At the hybrid DFT (HSE06) level, a slab cut parallel to the (11-20) plane of SrIn2SnO6 (approximately 11 Å thick, indexed in the ordered unit cell, with Se on the outermost O sites) shows an ionisation energy of 6.93 eV.
According to DFT (r2SCAN), the (11-20) surface of MgBeZn2Te4 (P3m1) (4.2 Å film) has an ionisation energy of 6.04 eV.
According to HSE12, a (11-20) slab of CsCaSbCl6 (P312) (3.5-Å-thick slab) has an ionisation energy of 7.35 eV.
At the DFT-LDA level, the (001) surface of CsBeF3 (P212121) (19.4 Å film) shows an ionisation energy of 7.48 eV.
According to DFT-LDA, a (11-20) slab of ordered Cd0.5Hg0.5O (R-3m) (3.5-Å-thick slab) has an ionisation energy of 5.86 eV.
According to WC, the (100) surface of PtSiS (Pca21) (11.5 Å film) has an ionisation energy of 5.09 eV.
According to DFT (PBEsol), a (0 1 0) slab of ordered Mg0.5Zn0.5Te (Pna21) (4.4-Å-thick slab) has an ionisation energy of 5.86 eV.
At the rVV10 level, an ultrathin sheet of HgPtCl6 (C2/m) (3-layer-thick film) shows an ionisation energy of 6.86 eV.
Experimentally, AlN (P63mc) has an ionisation energy of 9.5 eV (air-exposed epitaxial film, unchanged after sputter and anneal, synchrotron ARUPS). At the HLE17 level, a (1 1 0) slab of AlN (P42/mnm) (9.4-Å-thick slab) shows an ionisation energy of 6.73 eV.
At the r2SCAN+rVV10 level, the (110) surface of KTaN2 (I-42d) (8.2 Å film) shows an ionisation energy of 3.66 eV.
At the optB86b-vdW level, a (1 1 0) slab of HC2N3 (Cmc21) (11.6-Å-thick slab) shows an ionisation energy of 6.73 eV.
At the DFT (PBEsol) level, a (0 1 0) slab of TaNbO5 (P21/m) (3.8-Å-thick slab) shows an ionisation energy of 6.77 eV.
At the DFT (PBEsol) level, a (11-20) slab of SrCuAs (P-6m2) (10.4-Å-thick slab) shows an ionisation energy of 2.96 eV.
According to DFT (r2SCAN), a (11-20) slab of TlMnVCl6 (P312) (12.6-Å-thick slab) has an ionisation energy of 6.36 eV.
At the optB88-vdW level, an ultrathin sheet of Ta3TeI7 (P63mc) (layer count 1) (remark: doubtful) shows an ionisation energy of 5.33 eV.
At the DFT (r2SCAN) level, a (0 1 0) slab of ScAgTe2O8 (Cmmm) (10.7-Å-thick slab) shows an ionisation energy of 5.84 eV.
At the DFT (r2SCAN) level, a (1 1 0) slab of FeBiO4 (I41md) (9.7-Å-thick slab) shows an ionisation energy of 6.07 eV.
At the PBEsol+D3(BJ) level, a (1 0 0) slab of Cs2SbOF5 (I4mm) (6.3-Å-thick slab) shows an ionisation energy of 5.68 eV.
At the LAK level, a (1 0 1) slab of SrBe2P2 (I4/mmm) (10.5-Å-thick slab) shows an ionisation energy of 5.08 eV.
According to hybrid DFT (HSE06), a (11-20) slab of CdCo2F6 (P-31m) (10.3-Å-thick slab) has an ionisation energy of 7.84 eV.
According to hybrid DFT (HSE06), a sheet of MnPt3O8 (R-3m) (1 layer) (remark: not the ground state) has an ionisation energy of 8.45 eV.
At the TASK level, a (1 0 0) slab of YBiSe (P4/nmm) (4.2-Å-thick slab) shows an ionisation energy of 4.75 eV.
According to DFT-LDA, a (1 0 0) slab of Cu2CdSiS4 (I-42m) (5.4-Å-thick slab) has an ionisation energy of 5.63 eV.
At the DFT (PBEsol) level, a (0 0 1) slab of UPO4Cl (Cmcm) (3.5-Å-thick slab) shows an ionisation energy of 4.85 eV.